| Formula | System | Method | Remark | Energy of the transition state relative to the gas-phase reactant [eV] |
|---|---|---|---|---|
| the reaction Mo(PhEt)2* → Mo(PhEt)* + PhEt* on Mo(110) precovered with 4.6 H per nm² | 1.75 nm² cell, PhEt: ethylbenzene | RPBE//rev-vdW-DF2 | the path may rise further; any barrier to entering the layer is left out; only an estimate, as no saddle converged | 1.52 |
| the reaction H2O* → OH* + H* on Ru(10-15) precovered with 1.8 acac per nm² | 1.69 nm² cell, acac: acetylacetonate | rev-vdW-DF2 | this method missed its lab check on clean surfaces' barriers; the barrier may be far too high, as the path may not begin at the reactant's lowest pose; any barrier to entering the layer is left out | -0.09 |